Calculated properties

Calculations on a (102)-oriented tetragonal Hg1 Mg1 Se4 Zn2 surface in I-4, no. 82 with r2SCAN yield a γ_surf of 0.38 J/m^2. With r2SCAN, we obtain for a (10-14)-oriented trigonal N4 Sc2 Zr3 surface in P-3m1, no. 164 a work function of 2.76 eV. With r2SCAN, we obtain for a (112)-oriented tetragonal Ge3 Ta5 surface in I4/mcm, no. 140 a γ_surf of 1.96 J/m^2. Calculations on orthorhombic Hf2 Ni3 P3 in Pnma, no. 62 with r2SCAN yield a formation enthalpy of -1.06 eV per atom. Calculations on SmRuGe in P4/nmm with r2SCAN (remark: 4f moments left out) yield a total magnetic moment per atom of 0.00 μB per atom. Calculations on CsPbLaF6 in Imm2 with the RPA on the rivals' mixture (on r2SCAN's orbitals) yield a RPA energy with respect to decomposition products of 49 meV per atom. With r2SCAN, we obtain for calcium ferrite-type CaAl2O4 an ε_inf of 3.34, a minimum optical vibrational frequency of 148 1/cm, a highest optical phonon frequency for q → 0 including the nonanalytic term of 814 1/cm and a polar coupling factor 1/ε(∞) − 1/ε(0) of 0.210. Calculations on rhombohedral Ca1 Hf1 N2 in R-3m, no. 166 with r2SCANh yield a calculated min. direct gap of 2.30 eV, a calculated electronic band gap Eg with SOC included of 1.41 eV, a density of 7.89 g cm⁻³ and a decomposition energy ΔEd (compound minus competing phases) of -188 meV per atom. Calculations on monoclinic As1 Na1 S2 in P21/c, no. 14 with perturbation theory for the dielectric response (r2SCAN) yield an electronic dielectric constant used for the polaron calculation of 5.70. Calculations on Sc5Co2 in C2/c with r2SCAN with the coupling to phonons yield a Sommerfeld coefficient γ (r2SCAN, SOC-corrected where applicable) of 33.94 mJ/(mol K²). Calculations on rhombohedral Bi1 Br1 Sb1 Se1 in R-3m, no. 166 with HSE06 yield a calculated VBM–CBM gap of 0.10 eV. With r2SCAN, we obtain for PbCu2Te2S in Imm2 an elastic shear modulus of 16 GPa and a Young's modulus of 43 GPa. Calculations on cubic B12 Hf1 in Fm-3m, no. 225 with r2SCAN yield a formation enthalpy of -0.20 eV per atom. Calculations on orthorhombic Cd1 Hg1 S1 Se1 in I212121, no. 24 with r2SCAN yield a cell volume per atom of 27.4 Å³ per atom. With r2SCAN, we obtain for tetragonal Al3 Ga2 Ta2 Zn1 in P-4m2, no. 115 a total magnetic moment per atom of 0.00 μB per atom. With HSE06, we obtain for monoclinic Ga2O3 a BTE-calculated κ_latt in the direction of easiest heat flow at 300 K (DFT-HSE06) of 20.67 W/(m K). In experiments on BaMnO3 (β, hexagonal, P63/mmc), the density is 6.11 g/cm³ (X-ray density). With r2SCAN+U, we obtain for 9R-BaMnO3 a density of 6.15 g cm⁻³ and a decomposition energy ΔEd (compound minus competing phases) of -27 meV per atom. With r2SCAN, we obtain for tetragonal Ba1 F1 Nb4 O5 in P4/mmm, no. 123 a density of 6.89 g cm⁻³, a decomposition energy ΔEd (compound minus competing phases) of 45 meV per atom, a cohesive energy of the solid of 6.57 eV per atom and an electronic density of states at the Fermi level N(EF) of 0.18 per eV per atom. Calculations on orthorhombic Ga3 Sc3 Zn1 in Cmcm, no. 63 with r2SCAN yield a cell volume per atom of 18.9 Å³ per atom. With r2SCAN+rVV10, we obtain for orthorhombic Hf1 Te5 in Cmcm, no. 63 a formation enthalpy of -0.50 eV per atom. With r2SCAN, we obtain for tetragonal S1 Y2 in P4/nmm, no. 129 a density of 4.49 g cm⁻³, a decomposition energy ΔEd (compound minus competing phases) of 7 meV per atom, a cohesive energy of the solid of 5.24 eV per atom and an electronic density of states at the Fermi level N(EF) of 0.34 per eV per atom. Calculations on a (001)-oriented orthorhombic S3 Sr2 Zn1 surface in Pnma, no. 62 with r2SCAN+rVV10 yield a γ_surf of 0.65 J/m^2. Calculations on orthorhombic Hf3 N4 Y1 in Cmmm, no. 65 with r2SCAN yield a cell volume per atom of 12.2 Å³ per atom. Calculations on rhombohedral Mg8 Mn3 O11 in R-3m, no. 166 with HSE06, on the structure from r2SCAN+U, of the electrons alone, at long wavelengths yield an optical anisotropy Δn of 0.017 and a refractive index n of 1.838.